| Formula | Space group | Case | Theory | Result |
|---|---|---|---|---|
| La2Te | I4/mmm | substrate: InSb(001) | r²SCAN+rVV10 | in-plane strain for the best simple epitaxial match to (001)-oriented InSb 0.60 %; ε_misfit on InSb(001) (best match with symmetry retained) 0.60 %; ε_misfit for the best simple lattice match to InSb(001) without symmetry breaking 0.60 %; minimal coincident interface area (MCIA) with InSb(001) at 2% tolerance 21 Å² |
| Er2Si2O7 | C2/m | - | HSE06, of the electrons alone, at long wavelengths | birefringence 0.055; index of refraction 1.718 |
| bilayer perovskite Sr3Rh2O7 | - | - | r²SCAN | volume per atom 13 Å³ per atom |
| ScAl(BO3)2 | R-3 | - | r²SCAN | modulus of rigidity 112 GPa; E 284 GPa |
| Ga2Se | No. 164 | - | r²SCAN+rVV10 | bulk elastic modulus 48 GPa |
| CaCu5-type LaNi5 | P6/mmm | double counting: fixed, kelvin: 600, wavelength: 250 | r²SCAN+DMFT at 600 K with a fixed double counting, paramagnetic, from the conductivity under 0.5 eV | DMFT plasma frequency from the optical conductivity below 0.5 eV 4.36 eV |
| ScTiGe4 | Amm2 | - | isotropic Eliashberg theory in r²SCAN | isotropic Eliashberg Tc 0.0 K |
| LaBN2 | No. 2 | - | r²SCAN | maximum phonon frequency ω_max at the Gamma point (no NAC) 1215 1/cm; Raman shift of the strongest line from 700 to 1400 cm⁻¹ 752 1/cm; differential Raman cross-section per unit volume of the most intense peak between 700 and 1400 cm⁻¹ 54.5 10⁻⁹ per cm and steradian; Raman area ratio A_peak/A_total (strongest peak within 700–1400 cm⁻¹ over full spectrum) 5 %; differential Raman cross-section per unit volume summed over all non-LO lines between 700 and 1400 cm⁻¹ 185.9 10⁻⁹ per cm and steradian |